First-principles data

compound	symmetry	theory	remark	heat of formation [eV per atom]
CuRu2	I4/mmm, tetragonal	RPA@r2SCAN	-	0.20
CdKP	P-6m2, hexagonal	rSCAN	-	-0.45
GaMgPd2	P4/mmm, tetragonal	SevenNet-0 (machine-learned potential)	-	-0.73
F6TaTl	R-3m, rhombohedral	rSCAN	doubtful: it includes the strain energy of another functional's geometry	-3.20
TaNb2Au6Ga3	Cmmm	PET-OMAD-S (machine-learned potential)	-	-0.13
Pt2S6SeSn2Te	Cm, monoclinic	r2SCAN+rVV10	-	-0.52
In3N5Sc2	Imm2, orthorhombic	r2SCAN	-	-0.79
S6Sb3Sc	R-3, rhombohedral	SOGGA	-	-0.62
K2CdThS4	P2/m	PET-MAD-S 1.6+D3(BJ) (machine-learned potential)	-	-1.76
CdPt2Sc	I-4m2, tetragonal	MACE-MPA-0 (machine-learned potential)	-	-0.80
AlCOY	R-3m, rhombohedral	LDA	-	-1.82
CdSe2Zn	Pmc2_1, orthorhombic	r2SCAN	-	-0.79
MgHf2B6	P6/mmm	r2SCAN	-	-0.74
SSe2Te3Zn6	Pm, monoclinic	PBEsol+D3(BJ)	doubtful: it includes the strain energy of another functional's geometry	-0.47
Ag3Ga	Pm-3m, cubic	PBEsol	-	-0.03
BiNbTiV	I4/mmm, tetragonal	OFR2	-	0.05